1. NbTa2Rb3O9 (space group #164), keeping the K3Ta2NbO9 lattice: HSE06@PBE computed smallest direct gap 3.902 eV